Compound; System; Theory; Remark; in-plane infrared intensity Ix + Iy per cell [km/mol]
α-cristobalite SiO2(101) slab bearing 4.9 single silanols (≡Si-OH) per square nanometer of surface; "band of the antisymmetric N-C stretch of CH3 bonded to N (mixed with the rock of CH3 bonded to C; 2 modes per cell) at the reacting site after the step O-H* + Mo(NtBu)2(NMe2)2 → O-Mo(NtBu)2(NMe2)* + HNMe2, 1.6 nm² supercell"; PBEsol; "not checked against measurements; the product may have lower forms; rough, from few k-points"; 7.8